tetragonal Bi4Cr2CaSr (P4mm) | DFT (PBE) (remark: not the ground state) | enthalpy of formation: -0.18 eV atom⁻¹